DFT results

compound & space group & method & net magnetic moment [μB per atom] \\
\hline
GdAg2 & #139 & r²SCAN & 0.00 \\
LuIr2Ge & #141 & PBE & 0.00 \\
LaCrMnGe2 & #131 & PBE & 0.00 \\
Zr2Ta2Os7Ga3 & #166 & r²SCAN & 0.00 \\
Ni2MnNbO6 & #1 & r²SCAN & 0.00 \\
LaPdAl & #189 & r²SCAN & 0.00 \\
LuAgTe2 & #113 & r2SCAN+rVV10 & 0.00 \\
zirconium triselenide & #11 & HSE06+D3 & 0.00 \\
Mn4VO5 & #12 & r2SCAN+U & 0.00 \\
Cs2InAsCl6 & #225 & r2SCAN+rVV10 & 0.00 \\
K3Cl7 & C2/m & r²SCAN & 0.00 \\
chromium(II) fluoride & #2 & r²SCAN & 0.00 \\
Li2SrCa2 & #136 & PBE & 0.00 \\
Ge2SbTe2 & P1 & vdW-DF3-opt2 & 0.00 \\
Ni2Mn3O6 & C2 & r2SCAN+U & 0.00 \\
HfCuSi2 & #129 & r²SCAN & 0.00 \\
Al2(CN2)3 & #12 & PBE & 0.00 \\
strontium nickel tungstate & #3 & r2SCAN+U & 0.00 \\
Fe3TiO6 & #1 & r2SCAN+U & 0.90 \\
Cr3AlC & #221 & r²SCAN & 1.40 \\
Na2NiPdF6 & Pc & r2SCAN+U & 0.00 \\
Ca6ScPt3 & P63mc & PBE & 0.00 \\
Cs2KYCl6 & #225 & PBE & 0.00 \\
NaMn2AgBi2 & P4mm & r2SCAN+rVV10 & 0.00 \\